DFT results

Q: What does B1WC give for LiZn2GaS4 [I-42m] (-2.4% biaxial strain in the (100) plane, other dimensions held)?
A: The calculated smallest direct gap is 3.747 eV.

Task: estimate the r2SCAN+rVV10 result for monoclinic GeBiSbTe4 [Cm] (-3.6% biaxial strain in the (100) plane, other dimensions held).
Answer: mean distance to the nearest neighbour 2.942 Å, shortest distance from Sb to its first shell of neighbours 2.940 Å and longest distance from Sb to its first shell of neighbours 3.181 Å

Q: What does DFT-PBEsol give for CdMg3S3Se [Pmm2]?
A: The energy of formation is -1.17 eV per atom.

Task: estimate the rev-vdW-DF2 result for CuS2C2O6F6 [P-1].
Answer: net moment 0.06 μB per atom

Q: What does DFT (r2SCAN) give for HfAlGe [Cmcm]?
A: The calculated band gap is 0.00 eV.

Q: What does rev-vdW-DF2 give for triclinic ordered Cd0.375Hg0.625O [P1] (at 8 GPa)?
A: The volume is 13.8 Å³ per atom.

Q: What does SevenNet-l3i5 (machine-learned potential) give for trigonal Nb3Si5C8 [P3m1]?
A: The shear modulus (Hill average) is 76.61 GPa, the Young's modulus (Hill average) is 203.1 GPa, the elastic constant C11 is 328.4 GPa, the elastic constant C12 is 129.4 GPa, the elastic constant C13 is 120.2 GPa and the elastic constant C33 is 350.4 GPa.

Q: What does DFT (LDA) give for Ru2AgCu3 [Amm2] (+3% uniaxial strain along [001])?
A: The density of states within about 0.2 eV of the Fermi level is 1.132 states/eV per atom.

Q: What does DFT-PBEsol give for tetragonal ZnCo2Er3 [P4/mmm]?
A: The net moment is 1.47 μB per atom.

Task: estimate the PET-OMat-S (machine-learned potential) result for orthorhombic Pb2GeHgTe4 [Cmmm].
Answer: energy of formation -0.19 eV per atom

Task: estimate the MS2 result for Zr2GeC MAX phase [P63/mmc].
Answer: density of states within about 0.2 eV of the Fermi level 0.358 states/eV per atom

Q: What does DFT-PBEsol give for hexagonal Ga6Zn2Y [P6/mmm] (on the lattice of YAl2Ga6)?
A: The mean distance to the nearest neighbour is 2.681 Å and the mean distance from the Zn site to its 14 nearest neighbours is 3.014 Å.

Task: estimate the DFT (r2SCAN) result for Pt4Cu3Ag2 [Imm2] (on the lattice of Rh4Cu3Ag2).
Answer: density of states within about 0.2 eV of the Fermi level 0.627 states/eV per atom

Task: estimate the DFT (r2SCAN) result for orthorhombic Al3Zr2 [Cmcm].
Answer: density 4.690 g/cm³, mean distance to the nearest neighbour 2.703 Å, lattice constant a 3.281 Å, lattice constant b 26.13 Å, lattice constant c 4.352 Å and mean distance from the Al site to its first shell of neighbours 2.554 Å
When Al3Zr2 (Fdd2) is measured, the density is 4.7 g/cm³ (X-ray density).

Task: estimate the LAK result for tetragonal TlNa2AsO4 [I-42m].
Answer: energy of formation -1.74 eV per atom

Task: estimate the BEEF-vdW result for Fe4PtPd [F-43m].
Answer: density of states within about 0.2 eV of the Fermi level 0.698 states/eV per atom, spin polarisation near the Fermi level -4.43 % and largest spin moment on one atom 2.352 μB

Task: estimate the DFT (LDA) result for cubic CoRhMnSi [F-43m] (remark: doubtful: it includes the strain energy of another functional's geometry).
Answer: energy of formation -0.38 eV per atom

Task: estimate the DFT (r2SCAN) result for monoclinic Y4H11F [Cm].
Answer: volume 9.8 Å³ per atom

Task: estimate the hybrid DFT (HSE06) result for rhombohedral LaBaNO [R3m].
Answer: calculated smallest direct gap 1.942 eV

Q: What does PET-OMat-S (machine-learned potential) give for tetragonal Al4IrCeGe2 [P4/mmm]?
A: The lowest optical phonon at the zone centre (negative if imaginary) is 24.28 cm⁻¹.

Task: estimate the MS-PBEl result for cubic Hg3MnSe4 [P-43m] (spins ferromagnetic).
Answer: net moment 0.62 μB per atom

Task: estimate the MACE-MPA-0 (machine-learned potential) result for monoclinic CoScBC [Pm] (Pm order with 100% unlike pairs).
Answer: bulk modulus 155 GPa

Task: estimate the MACE-MPA-0 (machine-learned potential) result for monoclinic MgGeAl2In2Te8 [Cm] (remark: without LO-TO splitting).
Answer: top optical phonon 256 cm⁻¹

Q: What does hybrid DFT (HSE06) give for Mg2ScSbN4 [Pmn21]?
A: The density is 4.138 g/cm³, the mean distance to the nearest neighbour is 2.025 Å, the lattice constant a is 6.907 Å, the lattice constant b is 5.910 Å, the lattice constant c is 5.335 Å and the mean distance from the Sc site to its 4 nearest neighbours is 2.103 Å.